- amorphous InGaZnO4 of low density (5.24 g/cm³), In atom (with a share of the trapped electrons; neighbours O at 2.11, 2.15 and 2.18 Å; nearest metal Zn at 2.60 Å; 2.73 Å from the defect) at interstitial H (charge -1; as a hydroxyl; nearest metals Ga at 2.5 Å, Zn at 2.5 Å, In at 2.7 Å, Zn at 3.0 Å and In at 3.1 Å): r2SCAN ΔSCF (remark: not checked against measurements; a learned potential made the glass; it may ionize in a larger cell; metals trap two of the electrons, and in HSE06 such forms are almost never as stable as charge +1; includes a lasting rearrangement of the glass; without the cell's charged background, about 0.2 eV higher per unit of positive charge) In 3d chemical shift in binding energy, referenced to the average of all In sites in the defect-free film -0.69 eV